First-principles data

Al39Ga9N48 doped with tin and strained to +1.5% was studied in our DFT code (r²SCAN, Freysoldt), where its (+/−) depth equals 0.301 eV, its correlation energy U equals -0.0893 eV and its optical ionisation energy equals 1.46 eV.
S in Al38Ga10N48 was studied in VASP (PBEsol, Makov-Payne), where its (+/−) depth equals -0.502 eV and its optical ionisation energy equals 0.314 eV.
O in Al48N48 was studied in VASP (PBEsol, Makov-Payne), where its (+/−) depth equals 0.0798 eV, its correlation energy U equals -0.0428 eV and its optical ionisation energy equals 1.75 eV.
Within our DFT code (r²SCAN, Freysoldt), Sn in Al30Ga16B2N48 is found to have a (+/−) depth of -0.141 eV, a correlation energy U of 0.385 eV and an optical ionisation energy of 1.30 eV.